{"formula": "InGaZnO₄ with an amorphous structure", "case": "O atom (bonded to 2 In and 1 Zn; 3.76 Å from the defect) at an O vacancy (charge +2; the missing O was bonded to 1 In, 1 Ga and 1 Zn; nearest metals Zn at 2.3 Å, In at 2.6 Å, Ga at 2.7 Å, Zn at 3.2 Å and In at 3.4 Å)", "xc": "HSE06 on r2SCAN geometries", "remark": "such values missed their lab check; a learned potential made the glass", "¹⁷O quadrupole coupling C_Q (eQV_zz/h) [MHz]": 5.75}